Calculated properties

ordered Mg0.4Cd0.4Hg0.2S [P1, #1], Cu_Mg (site 2 of 2), 1 of 6 replaced by r2SCAN+D3(BJ) → net spin moment of the cell 1 μB, largest spin moment on one atom 0.406 μB
(110)-oriented MgSc3Ir2 surface [P4/mmm, #123], film thickness 8.8 Å by HSEsol+SOC (remark: doubtful: it includes the strain energy of another functional's geometry) → surface energy 1.66 J/m²
(010)-oriented K2CdSbH surface [P21/m, #11], film thickness 7.2 Å by mBEEF (remark: doubtful: it includes the strain energy of another functional's geometry) → surface energy 0.32 J/m²
Rb2K2CdBi2 [R-3m, #166], Tl_Cd, 1 of 4 replaced by PBEsol → substitution energy 0.83 eV